compound  space group  system  theory  result
W3Mo2CrN6  C2/m  +2.4% biaxial strain parallel to (001), zero out-of-plane strain  r2SCAN+rVV10  N(E) within ~0.4 eV of EF 0.392 states/eV per atom; near-EF spin polarization 8.93 %; maximum atom-resolved spin moment 2.659 μB
LiAgTa2O6  R32  -1.5% biaxial strain in the (0001) plane  GGA-PBEsol  unit cell dimension a 5.269 Å; unit cell dimension c 13.98 Å; density ρ 8.487 g/cm³; average nearest-neighbour interatomic distance 2.012 Å; minimum first-shell distance around Ag 2.239 Å; largest Ag–ligand distance in the first coordination shell 2.239 Å